Simulation summary

CuO (F-43m) | SCAN | density of states within about 0.2 eV of the Fermi energy 1.127 states/eV per atom | average Fermi velocity 2.883 10⁵ m/s
silicon carbide (No. 25), +2.4% biaxial (010) strain at constant perpendicular cell length | GGA-PBE | density of states within about 0.2 eV of the Fermi energy 0.148 states/eV per atom | average in-plane stress (σ$_{xx}$ + σ$_{yy}$)/2 (tensile > 0) 9.071 GPa
TaTiC$_2$ (No. 166), +2% strain applied along the [0001] axis | WC | density of states within about 0.2 eV of the Fermi energy 0.301 states/eV per atom | average Fermi velocity 6.773 10⁵ m/s
TiSSe, sheet | GGA-PBE (remark: doubtful) | density of states within about 0.2 eV of the Fermi energy 0.184 states/eV per atom
CoSrSi$_2$ (No. 139), P = 4 GPa | GGA-PBE | density of states within about 0.2 eV of the Fermi energy 0.438 states/eV per atom
NbRuSr$_2$O$_6$ (No. 87), under biaxial strain of -0.8% in the (001) plane | r²SCAN | density of states within about 0.2 eV of the Fermi energy 0.273 states/eV per atom | spin polarisation of the electronic states near the Fermi level -99.65 % | largest on-site spin moment 0.802 Bohr magnetons | E$_{strain}$ 1.659 meV/atom | average in-plane stress (σ$_{xx}$ + σ$_{yy}$)/2 (tensile > 0) -2.620 GPa
Ta2Ag (I4/mcm) | MS2 | density of states within about 0.2 eV of the Fermi energy 0.773 states/eV per atom
V$_6$GeSi (No. 200), +2.4% strain applied along the [001] axis | r²SCAN+rVV10 | density of states within about 0.2 eV of the Fermi energy 1.238 states/eV per atom
NiAs-type titanium monotelluride (No. 194) | GGA-PBEsol | density of states within about 0.2 eV of the Fermi energy 0.641 states/eV per atom
GeSiCSn (No. 8), under biaxial strain of -0.75% in the (001) plane | GGA-PBEsol | density of states within about 0.2 eV of the Fermi energy 0.318 states/eV per atom
tetragonal perovskite SRO (No. 140), -2.4% strain applied along the [100] axis | r²SCAN | density of states within about 0.2 eV of the Fermi energy 0.249 states/eV per atom | spin polarisation of the electronic states near the Fermi level -85.78 % | largest on-site spin moment 1.431 Bohr magnetons | E$_{strain}$ 4.692 meV/atom | uniaxial tensile stress (negative in compression) -5.143 GPa [lab value: unstrained SrRuO3 (perovskite, Pnma): ordered moment = 1.4 μB (for Ru, neutron diffraction)]
MoTaC$_2$ (No. 123) | LDA | density of states within about 0.2 eV of the Fermi energy 0.456 states/eV per atom | average Fermi velocity 6.902 10⁵ m/s
CuAg$_2$Co (No. 25), P = 3 GPa | r²SCAN | density of states within about 0.2 eV of the Fermi energy 0.363 states/eV per atom | average Fermi velocity 6.059 10⁵ m/s | spin polarisation of the electronic states near the Fermi level -30.15 % | largest on-site spin moment 2.001 Bohr magnetons
titanium trichloride, sheet, at the lattice parameters of AlCl3 | LDA | density of states within about 0.2 eV of the Fermi energy 0.716 states/eV per atom | spin polarisation of the electronic states near the Fermi level 98.87 % | largest on-site spin moment 0.749 Bohr magnetons
barium monosilicide (No. 63), +3% biaxial (001) strain at constant perpendicular cell length | GGA-PBEsol | density of states within about 0.2 eV of the Fermi energy 0.385 states/eV per atom | E$_{strain}$ 13.83 meV/atom | average in-plane stress (σ$_{xx}$ + σ$_{yy}$)/2 (tensile > 0) 2.295 GPa
C54 TiSi2 (Fddd), +2% uniaxial strain along [001] | MS2 | density of states within about 0.2 eV of the Fermi energy 0.369 states/eV per atom
Al$_2$CuPt$_2$ (No. 156) | r²SCAN | density of states within about 0.2 eV of the Fermi energy 0.439 states/eV per atom
hcp Au (P63/mmc), +1.6% biaxial strain in the (11-20) plane | r²SCAN | density of states within about 0.2 eV of the Fermi energy 0.282 states/eV per atom | average Fermi velocity 13.83 10⁵ m/s
Ni2PdIn3 (Cmmm), +3% biaxial strain in the (001) plane, other dimensions held | r²SCAN | density of states within about 0.2 eV of the Fermi energy 0.526 states/eV per atom | E$_{strain}$ 25.89 meV/atom | average in-plane stress (σ$_{xx}$ + σ$_{yy}$)/2 (tensile > 0) 6.960 GPa
MnFe4Pt2Pd3 (Pm), on the lattice of MnFe4Pt2Ni3 | GGA-PBE | density of states within about 0.2 eV of the Fermi energy 0.701 states/eV per atom | spin polarisation of the electronic states near the Fermi level -27.92 % | largest on-site spin moment 3.326 Bohr magnetons
CuCoRu$_2$ (No. 47), under biaxial strain of +1.5% in the (001) plane | GGA-PBEsol (remark: doubtful) | density of states within about 0.2 eV of the Fermi energy 1.377 states/eV per atom | average Fermi velocity 2.951 10⁵ m/s | E$_{strain}$ 6.279 meV/atom | average in-plane stress (σ$_{xx}$ + σ$_{yy}$)/2 (tensile > 0) 5.404 GPa
Sr2TiMoO6 (I4/m), -1% biaxial strain in the (110) plane | GGA-PBEsol | density of states within about 0.2 eV of the Fermi energy 0.305 states/eV per atom | largest on-site spin moment 0.000 Bohr magnetons | E$_{strain}$ 3.314 meV/atom | average in-plane stress (σ$_{xx}$ + σ$_{yy}$)/2 (tensile > 0) -4.456 GPa
ZrTa2 (I4/mmm), +1.5% uniaxial strain along [001] | rSCAN | density of states within about 0.2 eV of the Fermi energy 1.194 states/eV per atom
NiPdSi$_2$ (No. 31) | optB88-vdW | density of states within about 0.2 eV of the Fermi energy 0.312 states/eV per atom
Cu3Au3Sn2 (P-6m2), +1.6% biaxial strain in the (10-10) plane, other dimensions held | GGA-PBEsol | density of states within about 0.2 eV of the Fermi energy 0.280 states/eV per atom | E$_{strain}$ 6.401 meV/atom | average in-plane stress (σ$_{xx}$ + σ$_{yy}$)/2 (tensile > 0) 3.777 GPa
PbZnSc$_2$ (No. 123), +3% strain applied along the [100] axis | LDA | density of states within about 0.2 eV of the Fermi energy 0.688 states/eV per atom | average Fermi velocity 2.975 10⁵ m/s
Cd$_2$BaS$_3$ (No. 65) | GGA-PBE | density of states within about 0.2 eV of the Fermi energy 0.088 states/eV per atom
CoWGe (No. 151) | GGA-PBEsol | density of states within about 0.2 eV of the Fermi energy 0.826 states/eV per atom
Ge$_2$SiC (No. 115), under biaxial strain of -1% in the (100) plane | optB86b-vdW | density of states within about 0.2 eV of the Fermi energy 0.062 states/eV per atom | E$_{strain}$ 2.477 meV/atom | average in-plane stress (σ$_{xx}$ + σ$_{yy}$)/2 (tensile > 0) -2.369 GPa
TiNi$_2$Co$_2$Ge (No. 156), P = 5 GPa | SCAN | density of states within about 0.2 eV of the Fermi energy 0.663 states/eV per atom
InPdNiAu (No. 156) | LAK (remark: doubtful) | density of states within about 0.2 eV of the Fermi energy 0.720 states/eV per atom | average Fermi velocity 3.677 10⁵ m/s
platinum diarsenide (No. 58), cell parameters taken from NiAs$_2$ | RPBE | density of states within about 0.2 eV of the Fermi energy 0.123 states/eV per atom